Computed values

formula  symmetry  method  bulk modulus [GPa]
In<sub>2</sub>Al<sub>3</sub>P<sub>5</sub>  I-4m2  DFT-r2SCAN  82
La<sub>2</sub>CaNi<sub>2</sub>  Cmmm  DFT-PBEsol  42
W<sub>2</sub>IrRu  Cmmm  DFT-PBEsol  350
Hf2GaBi3  P-4m2  DFT-PBEsol  88
CsSnCl<sub>3</sub>  Pnma  DFT-PBEsol  17
BeZn<sub>4</sub>Se<sub>3</sub>Te<sub>2</sub>  Imm2  DFT-PBEsol  61
InSiP  R3m  DFT-r2SCAN  74
PtPbS2Se  C2/m  r²SCAN+rVV10  27